{"compound": "Pd2Ag5Au2", "space_group": "P-1", "method": "r2SCAN", "magnetic moment per atom [μB per atom]": 0.00}
{"compound": "TlAgTe", "space_group": "Pnma", "method": "HSE06", "magnetic moment per atom [μB per atom]": 0.00}